compound & space group & case & functional & result \\
\hline
SrCaAgSn & F$\bar{4}$3m, no. 216 & - & DFT (r2SCAN) & per-atom electron population of the occupied Ag(4d) states 9.9; barycentre of the filled part of the Ag 4d band referenced to the Fermi energy -4.56 eV; per-atom electron population of the occupied Sn(5s) states 1.7; barycentre of the filled part of the Sn 5s band referenced to the Fermi energy -6.89 eV; per-atom electron population of the occupied Sn(5p) states 4.1; barycentre of the filled part of the Sn 5p band referenced to the Fermi energy -1.29 eV \\
CsTl$_{2}$GaF$_{6}$ & R$\bar{3}$m, no. 166 & - & r2SCAN shifted to the HSE06 gap & energy at which direct absorption first reaches 1 per micrometre 5.79 eV; computed absorption onset energy minus bandgap 0.03 eV; energy at which direct absorption first reaches 10 per micrometre 5.92 eV; absorption coefficient at 589 nm from direct transitions 0.00 per μm; ideal PCE at 0.5 μm absorber thickness (direct transitions only) 0.0 % \\
LiAgO$_{2}$ & P4$_{2}$/mmc, no. 131 & - & DFT (r2SCAN) & hole effective mass in the ab plane 1.7 m_0 \\
Au2GeTe & R-3m & - & DFT (r2SCAN) & stiffness coefficient c$_{11}$ 128 GPa; stiffness coefficient c$_{12}$ 76.4 GPa; stiffness coefficient c$_{13}$ 76.9 GPa; stiffness coefficient c$_{33}$ 108 GPa; stiffness coefficient c$_{44}$ 31.6 GPa; stiffness coefficient c$_{14}$ 22.5 GPa \\
KSbOSe & Cc, no. 9 & - & r2SCAN+rVV10 & computed min. direct gap (incl. SOC) 1.99 eV \\
rhombohedral Cl6Cu2Ru & R-3 & 99Ru Mössbauer spectroscopy & r2SCAN+rVV10 & Ru isomer shift δ (vs. Ru metal) -0.56 mm/s; signed quadrupole coupling constant (QCC) of Ru 0.38 mm/s; electric field gradient V$_{zz}$ at Ru 4.90 ×10²¹ V/m²; asymmetry parameter η of the Ru EFG tensor 0.00 \\
YCu2Te3 & C2/m & - & r2SCAN+rVV10 & formation energy from the elements -0.7 eV per atom \\
C$_{20}$H$_{17}$GeN & P$\bar{1}$, no. 2 & - & r2SCAN+rVV10 & splitting of the top two valence bands 0.01 eV \\
TlMnSbS3 & P21/m & - & r2SCAN+rVV10 & density of states effective mass for electrons 1.5 m_0; N$_{c}$ at room temperature 4.7e+19 cm⁻³; energy difference from the first conduction band to the next with the same spin 0.12 eV; hole effective mass 1.3 m_0; hole DOS effective mass 2.4 m_0; effective valence band density of states (300 K) 9.3e+19 cm⁻³ \\
YGaTe$_{2}$ & R$\bar{3}$m, no. 166 & - & r2SCAN+rVV10 & electric field gradient V$_{zz}$ at Y -0.84 ×10²¹ V/m²; asymmetry parameter η of the Y EFG tensor 0.00; electric field gradient V$_{zz}$ at Ga 0.43 ×10²¹ V/m²; asymmetry parameter η of the Ga EFG tensor 0.00; magnitude of e²qQ/h at the Ga site 1.77 MHz; highest Ga NQR frequency 0.886 MHz \\
Sc$_{3}$MnPt$_{4}$ & P4/mmm, no. 123 & - & DFT (r2SCAN) & per-atom electron population of the occupied Sc(3d) states 1.8; barycentre of the filled part of the Sc 3d band referenced to the Fermi energy -3.10 eV; per-atom electron population of the occupied Mn(3d) states 5.4; barycentre of the filled part of the Mn 3d band referenced to the Fermi energy -3.56 eV; per-atom electron population of the occupied Pt(5d) states 9.1; barycentre of the filled part of the Pt 5d band referenced to the Fermi energy -3.76 eV \\
LiCaIrH$_{6}$ & F$\bar{4}$3m, no. 216 & - & DFT (r2SCAN) & electric field gradient V$_{zz}$ at Li 0.00 ×10²¹ V/m²; electric field gradient V$_{zz}$ at Ca 0.00 ×10²¹ V/m²; electric field gradient V$_{zz}$ at Ir 0.00 ×10²¹ V/m²; electric field gradient V$_{zz}$ at H 1.17 ×10²¹ V/m²; asymmetry parameter η of the H EFG tensor 0.21; magnitude of e²qQ/h at the H site 0.081 MHz \\